First-principles data

formula & space group & case & functional & remark & result & measured \\
\hline
ScCuAlIn & Pmmm & - & r²SCAN & - & average volume per atom 17.8 Å^3/atom & - \\
In5P3S3 & Pm & Sb substituting for P (site 2 of 2), 1 in 9 & DD-r²SCANH & - & theoretical largest gap near E$_{F}$ 1.790 eV; theoretical energy of the lowest unoccupied state relative to the highest occupied state 1.790 eV & - \\
ZrTi$_{2}$Pt$_{9}$ & P-3m1 & - & r²SCAN & - & theoretical E$_{gap}$ 0.00 eV & - \\
SrPd$_{12}$ & Immm & $\mathrm{V_{Pd}}^{0}$ (site 1 of 3), 26-atom cell & r²SCAN & - & mean outward displacement of first-shell atoms from the defect site -0.063 Å; maximum change in position of a host atom 0.143 Å & - \\
NbNi$_{2}$Al$_{3}$ & P4/mmm & - & r²SCAN & - & a 2.870 Å; lattice constant c 9.694 Å; density 6.058 g cm⁻³; ⟨d$_{NN}$⟩ 2.533 Å; minimum nearest-neighbour distance 2.463 Å & - \\
AgCu$_{2}$Al$_{4}$ & R-3m & - & PET-OMAD-S (machine-learned potential) & - & C44 28.46 GPa; Poisson's ratio (Voigt–Reuss–Hill average) 0.342; speed of sound (longitudinal, polycrystalline) 4.976 km/s; polycrystalline transverse sound velocity 2.438 km/s; Debye characteristic temperature from elastic data 332.5 K & - \\
ytterbium rhodium silicide (YbRh$_{2}$Si$_{2}$) & I4/mmm & - & LDA & - & near-Fermi-level density of states (DOS, window half-width ≈ 0.4 eV) 0.348 states/eV per atom & - \\
Pt$_{5}$Se$_{7}$STe$_{2}$ & P-1 & close pair & r²SCAN+D3(BJ) & - & near-Fermi-level density of states (DOS, window half-width ≈ 0.4 eV) 0.238 states/eV per atom; E$_{int}$ of the pair (< 0 for attraction) -0.015 eV & - \\
YbCrO3 & Pnma & - & GGA-PBEsol & doubtful; 4f levels left out; 4f moments left out & largest atomic spin magnetic moment 2.732 μ_B & ordered moment 2.8 μB (orthorhombic perovskite, for Cr, neutron diffraction) \\
AgZn2Ga & R3m & - & r²SCAN & - & near-Fermi-level density of states (DOS, window half-width ≈ 0.2 eV) 0.259 states/eV per atom; ⟨v$_{F}$⟩ 10.47 10⁵ m/s & - \\
YZn$_{2}$Ga$_{2}$ & I4/mmm & (100)-oriented surface, 10.1 Å film & HSE06 & - & electron work function 4.13 eV & - \\
CsRbNp2Cu2S6 & Amm2 & - & GGA-PBEsol & - & density 5.761 g cm⁻³; ⟨d$_{NN}$⟩ 2.533 Å; a 10.07 Å; b lattice parameter 3.920 Å; lattice constant c 14.78 Å; average distance from Cs to its 13 nearest neighbors 3.666 Å & - \\
IrSbS & Pca2$_{1}$ & (100)-oriented surface, 9.0 Å film & HISS & - & theoretical E$_{gap}$ 1.01 eV & - \\
RaAg2SnSe4 & I222 & neutral Se-on-Ag antisite, 32-atom cell & GGA-PBEsol & - & theoretical largest gap near E$_{F}$ 0.409 eV; theoretical energy of the lowest unoccupied state relative to the highest occupied state 0.000 eV & - \\
Y$_{3}$N$_{2}$ & R-3m & - & r²SCAN & - & a 3.488 Å; lattice constant c 26.37 Å & - \\
Ba$_{2}$AuP & Fm-3m & (110)-oriented surface, 8.3 Å film & r²SCAN+D3(BJ)-ATM+SOC & - & VBM depth below vacuum 2.99 eV & - \\
BaMnGa2Ge & P2/m & Pb substituting for Ge, 1 in 6 & r²SCAN & doubtful & near-Fermi-level density of states (DOS, window half-width ≈ 0.4 eV) 0.390 states/eV per atom; spin polarization near the Fermi level 8.26 %; total spin magnetic moment of the cell 1.799 μ_B; largest atomic spin magnetic moment 2.880 μ_B & - \\
filled beta-Mn-type Mo$_{3}$Pt$_{2}$N & - & (001)-oriented surface, 5.1 Å film & MACE-MPA-0 (machine-learned potential) & - & surface energy σ 2.47 J/m^2 & - \\
Li6CoO4 & P42/nmc & Cd substituting for Li (site 2 of 2), 1 in 24 & r²SCAN+rVV10 & - & total spin magnetic moment of the cell 11 μ_B; largest atomic spin magnetic moment 2.476 μ_B & - \\
Ti$_{2}$W$_{2}$AlC$_{3}$ & P6$_{3}$mc & $\mathrm{Ta_{Ti}}$ (6-fold site), 25% Ta & r²SCAN & - & near-Fermi-level density of states (DOS, window half-width ≈ 0.4 eV) 0.332 states/eV per atom & - \\
WRh$_{3}$ & P6$_{3}$/mmc & (10-10)-oriented surface, 9.4 Å film & HSE06 & - & electron work function 4.86 eV & - \\
Rb$_{2}$InBiCl$_{6}$ & R3 & - & HSE06 & - & theoretical E$_{gap}$ 2.98 eV & - \\
CaMg$_{2}$AsSb & P3m1 & (11-20)-oriented surface, 13.5 Å film & HSEsol & - & theoretical E$_{gap}$ 1.63 eV & - \\
α-magnesium nitride & - & - & vdW-DF3-opt1 & doubtful: it includes the strain energy of another functional's geometry & formation enthalpy -0.97 eV/atom & formation enthalpy -461 kJ/mol (cubic) \\
MoGe2O6 & C2/c & (001) surface, 10.6 Å film & PBEsol+DMFT & - & largest long-lived d-shell local moment in the paramagnetic state 0.903 μ_B; maximum equal-time d-shell moment 1.655 μ_B & - \\
Mn$_{2}$Pd$_{7}$Sn$_{3}$ & I4/mmm & $\mathrm{Mn_{Sn}}^{0}$ (8-fold site), 24-atom cell & GGA-PBEsol & doubtful: it relaxed to a cell whose proportions differ from the given one's by over 8% & near-Fermi-level density of states (DOS, window half-width ≈ 0.4 eV) 0.495 states/eV per atom; spin polarization near the Fermi level -16.38 %; total spin magnetic moment of the cell 21.23 μ_B; largest atomic spin magnetic moment 4.042 μ_B & - \\
cobalt(II) selenide (CoSe) & R3m & $\mathrm{Bi_{Se}}$, 1 in 15 & HSE06 & - & near-Fermi-level density of states (DOS, window half-width ≈ 0.4 eV) 0.343 states/eV per atom & - \\
Pt$_{7}$Ag$_{6}$ & R-3m & (10-11)-oriented surface, 9.0 Å film & HSE06 & - & near-Fermi-level density of states (DOS, window half-width ≈ 0.2 eV) 0.343 states/eV per atom & - \\
MoSiGe & P3$_{2}$12 & - & r²SCAN & doubtful & extinction coefficient at 589 nm 2.669 & - \\
CaZn3Ge2 & C2/m & (100) surface, 7.2 Å film & HSE12s & doubtful: it includes the strain energy of another functional's geometry & surface energy σ 0.81 J/m^2 & - \\
KLa$_{2}$TaO$_{6}$ & R3 & $\mathrm{Cs_{K}}$, 1 in 4 & r²SCAN & - & theoretical largest gap near E$_{F}$ 4.162 eV; theoretical energy of the lowest unoccupied state relative to the highest occupied state 4.162 eV & - \\
Ti$_{4}$NbMoSi$_{2}$ & Pm & - & r²SCAN & - & average volume per atom 15.4 Å^3/atom & - \\